Simulation summary

low-cristobalite SiO2(101) with 4.9 single silanol groups per square nanometre, reaction O-V(C5H5)* + H2O → O-V(OH)* + CpH (co-reactant's ligand exchange; following O-H* + VCp2 → O-V(C5H5)* + CpH; the grafted V is bonded to one O and one OH of the surface), A = 1.63 nm² per surface cell by r2SCAN+rVV10 (remark: not checked against measurements) => reactant adsorption energy (negative if bound) -0.97 eV, E_rxn (separated products vs. separated reactants) 0.96 eV, E(separated products, best site found) − E(separated reactants) 0.87 eV, pre-desorption reaction energy, from separated reactants to adsorbed products -0.36 eV, E_des of the gaseous product 1.32 eV